Calculated properties

Q: What does DFT (LDA) give for manganese gallium nitride (Pm$\bar{3}$m) (+1.8% shear, axes [110] and [001])?
A: The near-Fermi-level density of states (DOS, window half-width ≈ 0.2 eV) is 0.735 states/eV per atom, the DOS spin polarization near E$_{F}$ is -25.31 % and the maximum atom-resolved spin moment is 1.016 μB.
In the lab, unstrained Mn3GaN (cubic, Pm-3m) shows an ordered moment of 2.34 μB (for Mn, 4.2 K).

Q: What does DFT-PBEsol give for a 2D sheet of Pt$_{3}$Se$_{4}$Te$_{2}$ (+1% in-plane biaxial strain)?
A: The near-Fermi-level density of states (DOS, window half-width ≈ 0.2 eV) is 0.285 states/eV per atom, the E$_{strained}$ − E$_{unstrained}$ is 2.095 meV/atom and the mean normal membrane stress (tension positive) is 2.578 N/m.

Task: estimate the optB86b-vdW result for AgBSi (P6$_{3}$/mmc) (at 10 GPa).
Answer: near-Fermi-level density of states (DOS, window half-width ≈ 0.2 eV) 0.145 states/eV per atom

Task: estimate the DFT-PBE result for ScCo$_{4}$Si (P$\bar{6}$m2) ((0001) in-plane biaxial strain of +1.2%).
Answer: near-Fermi-level density of states (DOS, window half-width ≈ 0.2 eV) 1.136 states/eV per atom, DOS spin polarization near E$_{F}$ -61.32 %, maximum atom-resolved spin moment 1.480 μB, E$_{strained}$ − E$_{unstrained}$ 2.485 meV/atom and mean in-plane stress σ$_{∥}$ (positive = tensile) 2.994 GPa